Computed values

r2SCAN ΔSCF on r2SCAN+rVV10 geometries run on α-cristobalite SiO₂(101) with 4.9 Q³ silanols/nm², C atom (in C7H12HfN; bonded to H, 2 C and Hf; one of 5 alike) of the adsorbed product of the step O-Hf(C5H5)(NMe2)2* + H2 → O-HfH(C5H5)(NMe2)* + HNMe2 (earlier: HfCp(NMe2)3 binds at O-H and loses NMe2 as HNMe2), coverage 0.61 per nm² (remark: its lab check passed, but had no case like this; the product may have lower forms) finished: C 1s core-electron binding energy (CEBE) from the adsorbate-free substrate's vacuum level on a scale anchored to one measured line = 290.30 eV
r2SCAN+rVV10//rev-vdW-DF2 run on dissociation of CH₃I* into CH₃* and I* on the Si-terminated TiSi(210) surface (lattice parameters b < c < a) (remark: not checked against measurements) finished: ΔEr (each adsorbed species calculated separately) = -0.95 eV
HSE06 on r2SCAN geometries run on amorphous indium gallium zinc oxide with an atomic ratio of In:Ga:Zn = 10:1:1, O atom (neighbours Ga at 1.85 Å (which has 4 O), Zn at 2.17 Å (5 O), In at 2.18 Å (5 O); H at 2.24 Å; 2.24 Å from the defect) at interstitial H (charge 0; as H on metal; nearest metals Zn at 1.8 Å, In at 2.4 Å, Ga at 2.7 Å, In at 3.0 Å and Ga at 3.1 Å) (remark: a learned potential made the glass; this form is never the stable one in HSE06) finished: contact hyperfine parameter for O-17 = -45.0 MHz, smallest-magnitude principal component of the oxygen-17 hyperfine interaction = -15.0 MHz, intermediate-magnitude ¹⁷O A-tensor principal component = -15.0 MHz, ¹⁷O HFC tensor principal value of greatest magnitude = -105 MHz
scalar-relativistic r2SCAN run on an isolated pair of neutral Ag atoms, lowest electronic state found, spin-unrestricted finished: ⟨S**2⟩ at r = 0.8 Å = 0.00, ⟨S**2⟩ at r = 0.9 Å = 0.00, ⟨S**2⟩ at r = 1 Å = 6.01, ⟨S**2⟩ at r = 1.1 Å = 2.02, ⟨S**2⟩ at r = 1.2 Å = 2.01, ⟨S**2⟩ at r = 1.3 Å = 0.00
r2SCAN on r2SCAN+rVV10 geometries run on NiAl(110) (clean surface), O atom (bonded to N, and to Al of the surface) of intact adsorbed N2O, coverage 1.08 per nm² (remark: at best metastable, as a reacted form is lower) finished: ground-state Bader charge of O = -0.90 e, Q_Bader of O (final state, incl. core-hole charge) = -0.58 e, Bader electrons gained by the adsorbate upon core-hole creation (overestimates the charge transfer) = 0.63
r2SCAN meta-GGA run on InGaZnO₄ (amorphous, quench rate = 3 K/ps), In atom (with a share of the trapped electrons; neighbours O at 2.20, 2.22 and 2.24 Å; nearest metal Zn at 2.96 Å; 3.88 Å from the defect) at interstitial H (charge -1; as a hydroxyl; nearest metals Zn at 2.3 Å, Ga at 2.3 Å, In at 2.5 Å, Ga at 2.8 Å and In at 2.8 Å) (remark: a learned potential made the glass; it may ionize in a larger cell; metals trap two of the electrons, and in HSE06 such forms are almost never as stable as charge +1) finished: additional s electron count in the atom's sphere compared with its defect-free value = 0.27
PBE0-D3(BJ)//ωB97X-D3(BJ) run on gas-phase protolysis Pt(acac)2 + HI → Pt(acac)I + Hacac, Hacac: acetylacetone (enol), acac: acetylacetonate (remark: the same calculation in ωB97M-V missed its lab check on transition metals' reaction enthalpies) finished: ΔH_rxn at 298 K = 69.7 kJ/mol
rev-vdW-DF2//r2SCAN+rVV10 run on Si(100)-(2×1) slab fully H-capped at the dimers, one H per dimer atom, etch step (*Si)2(*SiH)SiH + Br2(g) → (*Si)2(*SiH)SiBr + HBr(g) (Br2 replacing H), 1.18 nm² cell (remark: not checked against measurements; other bonds change too) finished: energy change of reaction, separated reactants to products after desorption = -1.81 eV, reaction energy before product desorption, relative to the separated reactants = -2.01 eV, desorption energy of the gaseous reaction product = 0.20 eV
scalar-relativistic PBE0 run on pair of neutral V and Te atoms in vacuum, lowest electronic state found, head-on collision, by centre-of-mass energy (remark: not checked against measurements) finished: r_min(E = 1 eV) = 1.887 Å, r_min(E = 3 eV) = 1.811 Å, r_min(E = 10 eV) = 1.644 Å, r_min(E = 30 eV) = 1.417 Å, r_min(E = 100 eV) = 1.131 Å, r_min(E = 300 eV) = 0.863 Å
PBE0-D3(BJ) run on gas-phase reaction RuCp(allyl)(CO) → RuCp(CO) + allyl finished: shortest Ru-C separation between the reactant's central atom and its leaving ligand = 2.112 Å, maximum Ru-C distance to the leaving ligand in the reactant = 2.192 Å, cumulative Wiberg-Mayer bond order of the leaving ligand to the remaining fragment = 1.42, total Bader charge of the departing ligand in the reactant complex = -0.23 e, vertical bond dissociation energy, electronic energy only = 423 kJ/mol
r2SCAN meta-GGA run on CuAu-I ordered InGaAs2 in P-4m2, Ga on As's site, an ordered alloy, in its lowest form at each charge (remark: not checked against measurements) finished: relaxation volume at charge -1, Fermi level at the top of the valence band = 2.9 Å³, relaxation volume (charge state -1, electron reservoir at the CBM) = -12.5 Å³, strain derivative of the defect formation energy, dE_f/dε, for biaxial tension in the (001) plane, q = -1, EF at the VBM = 60 meV/%, strain coefficient of the formation energy (tension positive) for uniaxial loading along [100] of the tetragonal cell with free lateral relaxation, most negative or least positive over orientations, charge -1, Fermi level at EV = -6 meV/%, formation energy change per unit tensile strain under uniaxial stress along [100] (tetragonal axes), highest value over orientations, q = -1, EF at the valence band maximum = 65 meV/%
r2SCAN ΔSCF run on amorphous In-Ga-Zn oxide (In:Ga:Zn = 1:3:6), O atom (neighbours Ga at 1.84 Å (which has 4 O), Zn at 1.89 Å (3 O), In at 2.06 Å (5 O); 2.56 Å from the defect) at an O vacancy (charge +2; the missing O was bonded to 1 In and 3 Zn; nearest metals Zn at 2.2 Å, In at 2.4 Å, Zn at 2.8 Å, Ga at 3.0 Å and Zn at 3.0 Å) (remark: not checked against measurements; a learned potential made the glass; without the cell's charged background, about 0.2 eV higher per unit of positive charge) finished: O 1s chemical shift in binding energy, referenced to the average of all O sites in the defect-free film = 0.29 eV